{"compound": "rutile germanium oxide", "system": "vacancy–Sb complex (V_Ge–Sb_Ge), charge -2, spin 1/2, about C1 symmetry, nucleus: O with 3 Ge at 1.86 to 1.92 Å, 2.56 Å from the atom with the most spin", "method": "r²SCAN on HSE06 geometries", "eQV_zz/h at the ¹⁷O nucleus [MHz]": 7.28, "site spin magnetisation (Voronoi-cell integration) [electrons]": 0.025}
{"compound": "missing As atom near the interface of Al₂O₃ on In₀.₅Ga₀.₅As(001) terminated by cations", "system": "2.0 Å from interface 1 toward the In₀.₅Ga₀.₅As bulk, top cation-terminated (001) In₀.₅Ga₀.₅As/Al₂O₃ boundary, bonds to 2 Ga + 2 In", "method": "TASK", "remark": "one site in one model; one charge is only metastable; the same calculation in HSE06 missed its lab check", "E(+3/+2) − EV, with EV of In₀.₅Ga₀.₅As [eV]": -0.17}
{"compound": "gaseous PEt", "system": "name: ethylphosphorus", "method": "binary-encounter-Bethe (BEB) theory on G0W0 levels//ωB97X-D3(BJ)", "remark": "this method missed its lab check", "maximum of the total ionization cross section σ_ion(E) for electron collisions [Å²]": 10.0}
{"compound": "orthorhombic (Pca2_1) Hf₀.₅Zr₀.₅O₂(001) ferroelectric capacitor with Mo(110) electrodes at zero bias", "system": "8-cation-plane ordered-alloy film, bcc Mo electrodes strained to the film's in-plane lattice, abrupt monodomain model, P referenced to cubic fluorite, P pointing up (bottom to top), one O interstitial between cation planes 5 and 6 counted from the bottom, 1 per 79 Å², charge-neutral supercell, layers numbered from the interface P points away from", "method": "r²SCAN+rVV10", "remark": "not checked against measurements; the added atom left the layer that it was put in; the defect may be spread over several sites", "out-of-plane polar displacement of cations relative to anions in cation layer 2 [Å]": 0.32, "out-of-plane polar displacement of cations relative to anions in cation layer 3 [Å]": 0.33, "out-of-plane polar displacement of cations relative to anions in cation layer 4 [Å]": 0.34, "out-of-plane polar displacement of cations relative to anions in cation layer 5 [Å]": 0.35, "out-of-plane polar displacement of cations relative to anions in cation layer 6 [Å]": 0.35, "out-of-plane polar displacement of cations relative to anions in cation layer 7 [Å]": 0.27}
{"compound": "otherwise clean Si(001)-2×1 under +1.5% in-plane strain", "system": "reaction SiH2Cl* → SiHCl* + H* (decomposition of an adsorbed fragment; the group's H moves to a surface Si atom that is two bonds from its site) at the two atoms of one dimer (Si-SiH2Cl and Si-Cl), cell cross-section 2.44 nm² parallel to the surface", "method": "r²SCAN+rVV10", "remark": "a bare dimer is flat rather than buckled in some state; a ligand bridges two atoms, which the equation doesn't show; a state may be no true minimum; its electronic state is in doubt; on this stretched face a flat dimer may be lower; the reference surface relaxed to a lower form", "zero-point energy correction to the reaction energy [eV]": -0.04}
{"compound": "reaction Pt(acac)2(g) + 2 BH3(g) → Pt(s) + 2 BH2OC(CH3)(CHC(CH3)(O))(g) + H2(g)", "system": "acac: acetylacetonate", "method": "r²SCAN+rVV10//rev-vdW-DF2", "remark": "this method missed its lab check, putting depositions too far uphill", "ΔE_elec of reaction [eV]": -5.23, "free energy of reaction, ΔGr, at 200 °C and a partial pressure of 1 bar for each gas [eV]": -5.08, "free energy of reaction, ΔGr, at 300 °C and a partial pressure of 1 bar for each gas [eV]": -5.06, "free energy of reaction, ΔGr, at 400 °C and a partial pressure of 1 bar for each gas [eV]": -5.04}
{"compound": "the reaction AlCl* → Al* + Cl* on Al/Rh-terminated RhAl(110) precovered with 4.9 AlCl per nm²", "system": "1.01 nm² cell", "method": "harmonic transition-state theory on rev-vdW-DF2", "remark": "this method missed its lab check on clean surfaces' barriers; an adsorbed state may be short-lived; the barrier may be too high, as the path starts above the reactants' lowest state", "log10 of the site-normalized backward rate constant in s⁻¹ at unit coverages, 300 °C": 8.0}
{"compound": "monoclinic HfO2", "space_group": "P21/c", "system": "W on Hf's site next to a vacancy of O, charge -1, spin 3/2, on the O site with 3 Hf at a mean 2.08 Å, about C1 symmetry, nucleus: W with 5 O at 2.02 to 2.68 Å, part of the defect and with the most spin", "method": "HSE06", "remark": "transition-metal guests' couplings missed their lab check; much of the isotropic part may be the PAW potential's error; the PAW potential made test molecules' isotropic parts too large; the orbital term is left out, and may be large; the isotropic part lacks core polarization; in a test radical the isotropic part was over 25% off the all-electron value", "¹⁸³W A-tensor principal component with the smallest absolute value [MHz]": -88.1, "principal ¹⁸³W hyperfine coupling constant (second largest in magnitude) [MHz]": -93.2, "¹⁸³W hyperfine coupling Azz (principal component with the largest absolute value) [MHz]": -95.5}
{"compound": "4H-silicon carbide", "system": "pair made of a C vacancy and Si-site vanadium, most stable configuration of each charge state", "method": "r2SCAN", "remark": "the spin is unsure; not checked against measurements", "lowest principal value of the force dipole tensor at defect charge q = 0 (positive when it dilates the crystal) [eV]": -10.7, "intermediate principal elastic dipole component, charge 0 (sign convention: positive = expansive) [eV]": -1.4, "largest eigenvalue of the defect force-dipole tensor at charge 0 (positive when the defect expands the lattice) [eV]": 8.1}
{"compound": "OH⁻-mediated Si–O bond scission in aqueous Si(CH₂CH₂CF₃)(CH₃)₂-OSiH₃ (a molecular model of a silylated oxide or low-dielectric-constant film)", "system": "3 additional explicit water molecules, 1 M etchant, associative mechanism", "method": "ωB97M-V/SMD//B3LYP-D4", "remark": "this method missed its lab check", "ΔG(separated reactants → reactant complex) at 25 °C [kJ mol⁻¹]": 32.3, "ΔG‡(TS1) vs. separated reactants (Si–O formation, 25 °C) [kJ mol⁻¹]": 69.7, "ΔG of the adduct intermediate with respect to the separate reactants at 25 °C [kJ mol⁻¹]": 61.7, "Gibbs free energy change ΔG on going from the separated reactants to the second TS (Si–O scission) at 25 °C [kJ mol⁻¹]": 65.5, "ΔG of the product complex vs. separated reactants (25 °C) [kJ mol⁻¹]": 3.2}
{"compound": "amorphous 5:1:6 indium-gallium-zinc oxide", "system": "In atom (with a share of the trapped electrons; neighbours O at 2.10, 2.42, 2.48, 2.49 and 2.56 Å; nearest metal Zn at 2.52 Å; 2.66 Å from the defect) at interstitial H (charge -1; as a hydroxyl; nearest metals Zn at 2.3 Å, Zn at 2.6 Å, In at 2.7 Å, In at 2.9 Å and In at 2.9 Å)", "method": "LAK on r²SCAN geometries", "remark": "such values missed their lab check, which had only other elements; a learned potential made the glass; it may ionize in a larger cell; metals trap two of the electrons, and in HSE06 such forms are almost never as stable as charge +1; includes a lasting rearrangement of the glass", "¹¹⁵In NQCC (C_Q) [MHz]": -539, "EFG tensor asymmetry": 0.20}
{"compound": "monoclinic Hf₀.₅Zr₀.₅O₂ (P21/c) alloyed with Al and V at 9.38% and 9.38% of the metal sites, respectively", "system": "stress-free, Hf₁₃Zr₁₃Al₃V₃O₆₄ SQS supercell, one configuration", "method": "HSE06", "remark": "not checked against measurements", "shortest edge length of the pseudo-cubic unit cell [Å]": 5.067, "intermediate pseudocubic lattice constant [Å]": 5.087, "max(apc, bpc, cpc) [Å]": 5.352}